Simulation summary

Within r²SCAN, the Fe(Cu) defect in Co-Ag-Cu compound CoAg₂Cu (#25) (1 out of 8) (remark: doubtful: the cells may be in different spin or electronic states, so their differences needn't come from the stated change) is found to have a density of states N(E) averaged over approximately E_F ± 0.4 eV of 0.434 states/eV per atom, a spin polarisation in the vicinity of the Fermi level of -35.90 %, a total magnetization of the cell of 18.61 Bohr magnetons and a maximum atom-resolved spin moment of 3.263 Bohr magnetons.

Al₂B₃P₄As (#160) was studied in evGW0@PBEsol, where its calculated largest energy gap near the Fermi level equals 1.135 eV and its calculated highest occupied to lowest unoccupied eigenvalue gap equals 1.135 eV.

Within HSE06, PbGe₃Sn₈S₈Te₂Se₂ (#8) is found to have a calculated bandgap energy of 1.18 eV.

Ag substituting for Pd (site 4 of 4) in Y3Pd8Au (Cm) (1 in 24) was studied in MVS (remark: doubtful: the cells may differ in a second way, such as a distortion that only some of them made, so their differences needn't come from the stated change), where its density of states N(E) averaged over approximately E_F ± 0.4 eV equals 0.416 states/eV per atom.

The (001) surface plane of indium vanadium oxide (In₂VO₅) (#63) (t_film = 5.1 Å) was studied in r²SCAN, where its net magnetic moment μ equals 0.10 μB/atom.

Within HSE12s, the (110) surface plane of Ti-Nb-In compound Ti₂Nb₂In (#12) (t_film = 12.7 Å) (remark: doubtful: it includes the strain energy of another functional's geometry) is found to have a specific surface energy of 2.12 J m⁻².

The (100) surface plane of Ti-Rh-Ni compound Ti₆RhNi₅ (#12) (t_film = 12.7 Å) was studied in r²SCAN, where its density of states N(E) averaged over approximately E_F ± 0.2 eV equals 1.035 states/eV per atom.

Within r²SCAN, the Au(Co) defect in calcium cobalt antimonide (CaCoSb₂) (#129) (1 out of 8) is found to have a cell length a of 4.345 angstrom, a unit-cell parameter c of 10.08 angstrom, an average nearest-neighbor distance at the 4-coordinate dopant site of 2.743 angstrom and a ΔV/V (per-atom volumes) of 1.395 %.